According to LAK with a full core hole on r²SCAN geometries, an O atom (neighbours Ga at 1.84 Å (which has 4 O), In at 2.12 Å (5 O), In at 2.13 Å (6 O)) in amorphous InGaZnO4 of low density (4.75 g/cm³) (defect-free, quenched sample 3, 1 eV broadening, energy scale calibrated to ZnO's measured peak) (remark: such values missed their lab check; a learned potential made the glass) has an onset of the O K-edge absorption (where the cross-section reaches 0.25 Mb) of 532.01 eV, a centroid of the O K-edge absorption (over 528 to 548 eV) of 538.21 eV, a peak energy of the O K-edge absorption (1st of 2 peaks) of 533.9 eV and a peak energy of the O K-edge absorption (2nd of 2 peaks) of 537.8 eV.